First-principles data

* ZnGa₂O₄ [Imma], neutral gallium vacancy defect (4-fold site), cell size N_atoms = 28: DFT (r2SCAN) total spin moment m_s of the cell 3 Bohr magnetons, maximum local spin moment 0.564 Bohr magnetons
* LaH₂Cl [R3̄m], two-dimensional crystal, 3L: r2SCAN+D4 m_h* (harmonic average over directions) 0.347 m_0